gas-phase dissociative ionization e⁻ + TiCl2(NEt2) → TiCl(NEt2)⁺ + Cl + 2 e⁻ | r²SCAN-D4//ωB97X-D3(BJ) (remark: not checked against measurements) | thermochemical threshold at 0 K 11.10 eV
the gas-phase dissociative ionization e⁻ + InMe(SMe) → InMe⁺ + SMe + 2 e⁻ | B2GP-PLYP-D3(BJ)//ωB97X-D3(BJ) (remark: not checked against measurements) | thermochemical threshold at 0 K 8.87 eV